Computed values

Q: What does DFT-r2SCAN give for an O atom (bonded to 1 In, 1 Ga and 1 Zn; 1.47 Å from the defect) at interstitial H (charge -1; as a hydroxyl; nearest metals In at 2.3 Å, Ga at 2.5 Å, In at 2.5 Å, Ga at 2.8 Å and Zn at 3.0 Å) in amorphous InGaZnO4 generated with a cooling rate of 3 K/ps (remark: such values missed their lab check; a learned potential made the glass; metals trap two of the electrons, and in HSE06 such forms are almost never as stable as charge +1)?
A: The quadrupole coupling C_Q of ¹⁷O is 2.82 MHz and the field-gradient asymmetry η is 0.70.

Q: What does r2SCAN with semicore states give for an O atom (bonded to 2 In and 1 Ga at 1.81 to 2.27 Å) in amorphous In-Ga oxide (In:Ga = 2:1) (defect-free, quenched sample 2) (remark: such values missed their lab check; a learned potential made the glass)?
A: The quadrupole coupling C_Q of ¹⁷O is 2.44 MHz.